Formula, System, Theory, Remark, ¹⁷O NMR quadrupolar coupling parameter C_Q [MHz], Quadrupole asymmetry parameter η
InGaZnO4 in a low-density amorphous state at 5.24 g/cm³, "O atom (bonded to 3 In and 1 Ga; 2.50 Å from the defect) at interstitial H (charge -1; as H on metal; nearest metals Ga at 1.6 Å, Zn at 2.4 Å, Zn at 2.4 Å, Zn at 2.8 Å and In at 3.0 Å)", r²SCAN, such values missed their lab check; a learned potential made the glass; usually not the lowest form at this charge, -1.45, 0.64